Calculated properties

rocksalt tin(II) selenide in No. 225, manganese at the tin position (Mn(Sn)), 1 out of 16 by LDA → total spin moment per cell 4.998 μ_B, largest atomic spin magnetic moment 4.182 μ_B
Ga₂Al₅P₇ in No. 44, nickel at the gallium position (Ni(Ga)), 1 out of 4 by PBEsol+SOC (remark: doubtful: the moment doesn't fit the electron count, so bands are partly filled on this k-mesh) → total spin moment per cell 1.125 μ_B, largest atomic spin magnetic moment 0.480 μ_B, magnitude of the largest atomic orbital magnetic moment 0.031 μ_B
alpha-nickel(II) molybdate, nitrogen at the oxygen position (N(O)) (site 3 of 5), 6.25% N substitution by PBEsol+U → total spin moment per cell 7 μ_B, largest atomic spin magnetic moment 1.683 μ_B
gamma-Sr₂GeSe₄, bismuth at the selenium position (Bi(Se)) (3-fold site), 1 out of 16 by r²SCAN → total spin moment per cell 1 μ_B, largest atomic spin magnetic moment 0.313 μ_B
TiO2-II in Pbcn, Co substituting for Ti, 12.5% Co by GGA-PBEsol → total spin moment per cell 1 μ_B, largest atomic spin magnetic moment 0.656 μ_B
Rh₃CoAl₄ in No. 123, lead at the aluminum position (Pb(Al)) (8-fold site), 1 out of 16 by HSE (remark: doubtful) → total spin moment per cell 4.436 μ_B
Tl₂MnSnCl₆ in No. 148, gallium at the manganese position (Ga(Mn)), 1 out of 4 by r²SCAN (remark: not the ground state; doubtful: the moment doesn't fit the electron count, so bands are partly filled on this k-mesh) → total spin moment per cell 15 μ_B, largest atomic spin magnetic moment 4.539 μ_B
Co₃Cu₂ in No. 8, neutral nitrogen interstitial defect (Nᵢ), 30-atom supercell by BEEF-vdW (remark: doubtful) → total spin moment per cell 26.65 μ_B
chalcopyrite AgGaS2 in I-42d, Pd substituting for Ag, 25% Pd by r2SCAN+rVV10 → total spin moment per cell 1 μ_B, largest atomic spin magnetic moment 0.569 μ_B
In₃GaN₄ in No. 115, lead at the gallium position (Pb(Ga)), 1 out of 8 by SCAN+rVV10 (remark: doubtful: the moment doesn't fit the electron count, so bands are partly filled on this k-mesh) → total spin moment per cell 0.750 μ_B, largest atomic spin magnetic moment 0.096 μ_B
Ti₆Ga₂C in No. 225, silicon at the gallium position (Si(Ga)), 1 out of 8 by HISS (remark: doubtful) → total spin moment per cell 12.56 μ_B
Sr₃CaFe₄O₁₂ in No. 123, ruthenium at the iron position (Ru(Fe)), 1 out of 8 by r²SCAN (remark: doubtful) → total spin moment per cell 31.28 μ_B